hexagonal AlTi2N (space group #194), +1.2% biaxial strain in the (0001) plane by GGA-PBEsol -> resistivity at 300 K 18.5 μΩ cm [experiment: unstrained AlTi2N (MAX phase, P63/mmc): resistivity 25 μΩ cm (300 K, residual resistivity ratio 8.5)]